Cd₃Al₂GaAs₃Se₃ (Cm, no. 8)
functional: hybrid DFT (HSE06)
electron effective mass: 0.10 m_e

Mg₆S₅Se (C2/m, no. 12)
functional: r2SCAN+D3(BJ)
remark: doubtful
electron effective mass: 0.34 m_e

Cs₂NbSeCl₅ (I4mm, no. 107)
functional: hybrid DFT (HSE06)
electron effective mass: 2.41 m_e

Sr2BiSbO2Te3 (Cm)
functional: DFT (r2SCAN)
remark: doubtful
electron effective mass: 0.32 m_e

Mo₃S₃SeTe₂ (Cm, no. 8)
functional: HSE12s
electron effective mass: 0.69 m_e

In₃BNP₃ (Cm, no. 8)
functional: TPSS
remark: doubtful: the gap is so narrow that the bands may be inverted
electron effective mass: 0.13 m_e

GaAl₄P₄As (Cm, no. 8)
functional: TM
remark: doubtful
electron effective mass: 0.33 m_e

YBiSb₄O₈BrCl (I4mm, no. 107)
functional: TPSS
electron effective mass: 0.27 m_e

sodium thallium niobium oxide (Na₂TlNbO₄) (I4̄2m, no. 121)
functional: DFT (PBEsol)
electron effective mass: 0.64 m_e

Ag₆Te₂Se₆BrCl (R3m, no. 160)
functional: DFT (PBEsol)
electron effective mass: 0.19 m_e

magnesium tantalum oxide (MgTa₂O₆) (C2/m, no. 12)
functional: rSCAN
remark: doubtful
electron effective mass: 1.65 m_e

Ca₂AsH (P4/nmm, no. 129)
functional: DFT (LDA)
electron effective mass: 0.57 m_e